First-principles data

DFT (r2SCAN) run on HfPdNi [I4mm], (110) surface, 11.6 Å film finished: surface energy per unit area = 1.70 J m⁻²